formula & symmetry & case & theory & result & expt. \\
\hline
ScInGa$_{2}$O$_{6}$ & P$\bar{3}$m1 & neutral vacancy on the O sublattice (next to 1 Ga and 3 In), 30-atom cell, μ$_{i}$ = μ$_{i}$(pure element) & MACE-MPA-0 (machine-learned potential) & formation energy 4.49 eV & - \\
Mg$_{3}$ZnS$_{4}$(11$\bar{2}$0) slab & R$\bar{3}$m & 3.6 Å thick & PBEsol & surface energy 0.42 J/m2 & - \\
ZrTa$_{5}$C$_{6}$ & P$\bar{3}$m1 & N replacing C (site 1 of 3), site fraction 1/24 & r2SCAN & lattice constant a 3.179 Å; lattice constant c 15.60 Å; mean distance from the doped site to its 6 nearest neighbours 2.284 Å; change in volume per atom -0.135 % & - \\
Al$_{3}$NPSb & Cm & - & PET-OMAD-S (machine-learned potential) & formation energy -0.50 eV/atom & - \\
NaSbTe$_{2}$ & P3m1 & - & PBEsol & lattice constant a 5.201 Å; lattice constant c 6.517 Å; density 4.351 g/cm³; mean distance to the nearest neighbour 2.878 Å; shortest distance between two atoms 2.730 Å & NaSbTe2 (cubic, Fm-3m): density = 5.24 g/cm³ (X-ray density, metastable, quenched) \\
CaHBr & P4/nmm & sheet, 2 layers & LDA & cleavage energy 0.21 J/m2 & - \\
CoAs2 & P21/c & (010) surface, 5.8 Å film & PBEsol & mean distance to the nearest neighbour 2.266 Å; distance between the film's outermost nuclei 4.438 Å; shortest distance between two atoms 2.239 Å & - \\
rock-salt HfN & Fm-3m & neutral N vacancy, 32-atom cell & PBE+rVV10L & density of states within about 0.4 eV of the Fermi level 0.330 states/eV per atom & - \\